Simulation summary

FSG (SiOF) with 7 at.% F (modeled as Si36F8O68), one Ar atom, energetically preferred site in one glass model, centered 3.15 Å from the nearest atom of the unperturbed network, closest approach Ar–F at 3.17 Å, guest at rest / r2SCAN+rVV10 (remark: the glass is a bond-switching model) / argon partial charge from Bader analysis 0.00 e / largest shift in position of a host atom 0.04 Å / glass strain energy 0.00 eV
amorphous SiOₓ with x = 1.5 (modelled as Si44O66), reaction Si-Si + NH3 → Si-NH2 + H-Si of one molecule with one Si-Si bond, at one 2.29 Å bond picked as typical, with the attacked Si bonded to 2 O and 2 Si, and the leaving Si to 1 O and 3 Si at angles of 101°, 104° and 110° to the bond / PBE0-D3(BJ) on r2SCAN+rVV10 geometries (remark: the same calculation in r2SCAN+rVV10 missed its lab check on reaction energies; the glass is a bond-switching model) / reaction energy ΔE referenced to the isolated molecule and the bare glass, negative if favorable 0.70 eV
neutral Li atom interacting with a neutral Sc atom in vacuum, lowest electronic state found, relative to the separated-atom limit / scalar-relativistic CCSD(T) (remark: not checked against measurements) / two-body interaction energy at 0.07 Å separation 8113.0 eV / two-body interaction energy at 0.1 Å separation 4819.7 eV / two-body interaction energy at 0.125 Å separation 3405.5 eV / two-body interaction energy at 0.15 Å separation 2535.6 eV / two-body interaction energy at 0.2 Å separation 1548.7 eV / two-body interaction energy at 0.25 Å separation 1011.1 eV
amorphous Si3N4 with 4.3 NH2 and 4.3 NH per nm², reaction [C5H7O2]* + RuCpEt(CO)2 → [C5H7O2]Ru(C5H5)Et(CO)* + CO (RuCpEt(CO)2 = dicarbonyl(cyclopentadienyl)(ethyl)ruthenium) at a full inhibitor layer of acetylacetone (enol) (bound by Hacac + NH2* → C5H7O2* + NH3; 3.4 per nm²), less one molecule per cell,, 1.16 nm² cell / HSE06-D3(BJ)//r2SCAN+rVV10 (remark: not checked against measurements; its edge-sharing tetrahedra may be unusually reactive; one patch of a glass that a learned potential made; the slab has a lower form) / ΔE_rxn (separated reactants → adsorbed products) 0.89 eV
monoclinic HfO2 [P21/c], Fe on Hf's site, charge +1, spin 5/2, about C1 symmetry, nucleus: O with 1 Fe at 1.80 Å and 2 Hf at 2.15 to 2.19 Å, 1.8 Å from the atom with the most spin / r2SCAN on HSE06 geometries / ¹⁷O C_Q -4.40 MHz / integrated spin magnetization in the atom's Voronoi volume 0.177 electrons
gas-phase dissociative electron attachment e⁻ + AsH2(OiPr) → AsH2⁻ + OiPr / ωB97M-V//ωB97X-D3(BJ) (remark: not checked against measurements) / 0 K thermochemical threshold energy 1.63 eV
O at an interstitial site in amorphous In-Ga oxide (In:Ga = 1:2 at. ratio), site forming a peroxide in charge state 0, one O bonded to Ga (1.95 Å) and In (2.25 Å), the other to Ga (1.97 Å) and In (2.30 Å) / HSE (remark: a learned potential made the glass; not checked against measurements, and a related check on crystals missed; the RPA puts such levels lower in energy; one site in one model; includes a lasting rearrangement of the glass) / (0/2-) level's depth below the conduction band minimum 1.21 eV
gas-phase ion-pair formation e⁻ + SiCl2(OMe2) → SiCl(OMe2)⁺ + Cl⁻ + e⁻ / PBE0-D3(BJ)//ωB97X-D3(BJ) (remark: not checked against measurements) / 0 K thermochemical threshold energy 6.80 eV